First-principles data

Task: estimate the PBEsol at r2SCAN's lattice result for the C–Sn complex (C_i–Sn_Si) in silicon (Si) (charge state +1, Cs symmetry).
Answer: mean distance from C to 3 Si neighbours (for the defect's C, 64-site cell, one k-point) 1.807 Å